First-principles data

## CuK3Si3Sn [Pmn21]
DFT (r2SCAN) results
incompressibility: 21 GPa

## BiSr2 [I4/mmm]
DFT (r2SCAN) results
incompressibility: 27 GPa

## Al10Co8Li5Na [P4mm]
DFT (PBEsol) results
incompressibility: 33 GPa

## AsO3Sb [Cc]
r²SCAN+rVV10 results
incompressibility: 17 GPa

## MnO6Sr2Ta [I4/m]
DFT (r2SCAN) results
incompressibility: 159 GPa

## nickel monophosphide [Cmcm]
DFT (r2SCAN) results
incompressibility: 136 GPa

## In31NO31Tc [Cm]
DFT (r2SCAN) results
incompressibility: 97 GPa

## Al2BaSe4 [Cccm]
r²SCAN+rVV10 results
incompressibility: 33 GPa

## BCr3Si5 [Cmcm]
DFT (r2SCAN) results
incompressibility: 212 GPa

## CaYO2 [R-3m]
DFT (r2SCAN) results
incompressibility: 139 GPa

## Na2ZnSn2As4 [P-4m2]
r²SCAN+rVV10 results
incompressibility: 48 GPa

## CsHf4Sc10Te24 [C2/m]
r²SCAN+rVV10 results
incompressibility: 24 GPa

## Ag4Cd2Al3 [Amm2]
DFT (r2SCAN) results
incompressibility: 89 GPa

## Ba3SrTe2Se2 [R-3m]
r²SCAN+rVV10 results
incompressibility: 37 GPa

## normal spinel magnesium orthostannate
DFT (r2SCAN) results
incompressibility: 158 GPa

## Cl2Cs2I2Mg [I4/mmm]
r²SCAN+rVV10 results
incompressibility: 20 GPa

## AsGaO6Si [P312]
DFT (r2SCAN) results
incompressibility: 234 GPa

## Cd2Te3Zn [Cc]
r²SCAN+rVV10 results
incompressibility: 46 GPa

## Co2LaN2Sr [P42/nnm]
DFT (r2SCAN) results
incompressibility: 113 GPa

## CoScSi [Pnma]
DFT (PBEsol) results
incompressibility: 152 GPa

## C32Ti31Tm [Cm]
DFT (r2SCAN) results
incompressibility: 238 GPa

## SiTaW [Fmmm]
DFT (r2SCAN) results
incompressibility: 262 GPa

## Ge6Mn4Ni7 [Im-3m]
DFT (r2SCAN) results
incompressibility: 138 GPa

## GeLa2S [I41/amd]
DFT (r2SCAN) results
incompressibility: 66 GPa